Simulation summary

When PtAgAu6 in P4/mmm is calculated with DFT (r2SCAN) (remark: metallic, and in good metals electrons carry most of the heat), the bulk over shear modulus is 5.85, the longitudinal sound speed is 3.30 km/s, the transverse sound speed is 1.23 km/s, the mean sound speed is 1.40 km/s, the Debye temperature is 161 K and the minimum lattice thermal conductivity is 0.48 W/(m K).